Task: estimate the DFT-r2SCAN result for an unsupported 5.38-nm-thick nanosheet with (001) faces, made of Al3Zr [I4/mmm, tetragonal] (D023 structure, 37 atomic layers, both faces Al-terminated and cut 2.14 Å above the next Al/Zr layer, 300 K, current along [010], by projection on atomic spheres).
Answer: G_layer/G_total (ballistic, layer 1 from the top, Al) 3.8 %, G_layer/G_total (ballistic, layer 2 from the top, Al) 0.7 %, G_layer/G_total (ballistic, layer 3 from the top, Zr) 6.8 %, G_layer/G_total (ballistic, layer 4 from the top, Al) 1.6 %, G_layer/G_total (ballistic, layer 5 from the top, Zr) 5.8 % and G_layer/G_total (ballistic, layer 6 from the top, Al) 0.7 %

Q: What does DFT-r2SCAN give for an unsupported 1.41-nm-thick nanosheet with (112) faces, made of Al3Hf [I4/mmm, tetragonal] (D022 structure, 6 atomic layers, 300 K, current along [11-1], by projection on atomic spheres)?
A: The layer-resolved ballistic conductance fraction (layer 1 from the top, mixed Al–Hf plane) is 24.8 %, the layer-resolved ballistic conductance fraction (layer 2 from the top, mixed Al–Hf plane) is 12.9 % and the layer-resolved ballistic conductance fraction (layer 3 from the top, mixed Al–Hf plane) is 12.3 %.

Task: estimate the DFT-r2SCAN result for an unsupported 3.02-nm-thick nanosheet with (0001) faces, made of MoP [P-6m2, hexagonal] (19 atomic layers, both faces Mo-terminated, with 5.5 O atoms/nm² adsorbed in an ordered layer on the top face, 300 K, current along [11-20], by projection on atomic spheres).
Answer: G_layer/G_total (ballistic, layer 18 from the top, P) 0.4 % and G_layer/G_total (ballistic, layer 19 from the top, Mo) 11.1 %

Q: What does DFT-r2SCAN give for an unsupported 2.96-nm-thick nanosheet with (111) faces, made of Ta [Im-3m, cubic] (31 atomic layers, 300 K, current along [10-1], by projection on atomic spheres) (remark: magnetic here, unlike the bulk, perhaps spuriously; functionals differ widely on its moments)?
A: The relative contribution of atomic layer 1 from the top to the ballistic conductance is 2.7 %, the relative contribution of atomic layer 2 from the top to the ballistic conductance is 2.6 %, the relative contribution of atomic layer 3 from the top to the ballistic conductance is 1.9 %, the relative contribution of atomic layer 4 from the top to the ballistic conductance is 2.9 %, the relative contribution of atomic layer 5 from the top to the ballistic conductance is 2.8 % and the relative contribution of atomic layer 6 from the top to the ballistic conductance is 3.0 %.

Task: estimate the DFT-r2SCAN result for an unsupported 0.85-nm-thick nanosheet with (11-20) faces, made of Al3Ir [P6_3/mmc, hexagonal] (4 atomic layers, 300 K, current along [1-100], by projection on atomic spheres).
Answer: layer-resolved ballistic conductance fraction (layer 1 from the top, mixed Al–Ir plane) 29.8 % and layer-resolved ballistic conductance fraction (layer 2 from the top, mixed Al–Ir plane) 20.2 %

Q: What does DFT-r2SCAN give for an unsupported 0.73-nm-thick nanosheet with (100) faces, made of PtAl [P2_13, cubic] (6 atomic layers, both faces Al/Pt-terminated and cut 0.92 Å above the next Al/Pt layer, with 4.2 H atoms/nm² adsorbed in an ordered layer on the top face, 300 K, current along the less conductive in-plane <100> axis, by projection on atomic spheres)?
A: The proportion of the total ballistic conductance G_bal in the hydrogen adlayer is 0.7 %, the layer-resolved ballistic conductance fraction (layer 1 from the top, mixed Al–Pt plane) is 14.6 %, the layer-resolved ballistic conductance fraction (layer 2 from the top, mixed Al–Pt plane) is 18.1 %, the layer-resolved ballistic conductance fraction (layer 3 from the top, mixed Al–Pt plane) is 14.6 %, the layer-resolved ballistic conductance fraction (layer 4 from the top, mixed Al–Pt plane) is 15.2 % and the layer-resolved ballistic conductance fraction (layer 5 from the top, mixed Al–Pt plane) is 19.1 %.

Task: estimate the DFT-r2SCAN result for a free-standing [100] nanowire (d = 1.01 nm) of TaC [Fm-3m, cubic] (32 atoms per repeat, as Ta16C16, 300 K, current along the wire, by projection on atomic spheres).
Answer: fraction of the ballistic conductance carried by undercoordinated atoms 70.0 %

Task: estimate the DFT-r2SCAN result for an unsupported 3.04-nm-thick nanosheet with (112) faces, made of TaP [I4_1md, tetragonal] (28 atomic layers, unlike faces with the top one Ta-terminated, 300 K, current along [1-10], by projection on atomic spheres) (remark: magnetic here, unlike the bulk, perhaps spuriously; functionals differ widely on its moments).
Answer: G_layer/G_total (ballistic, layer 1 from the top, Ta) 21.7 %, G_layer/G_total (ballistic, layer 2 from the top, P) 1.4 %, G_layer/G_total (ballistic, layer 3 from the top, Ta) 8.3 %, G_layer/G_total (ballistic, layer 4 from the top, P) 0.7 %, G_layer/G_total (ballistic, layer 5 from the top, Ta) 5.9 % and G_layer/G_total (ballistic, layer 6 from the top, P) 0.5 %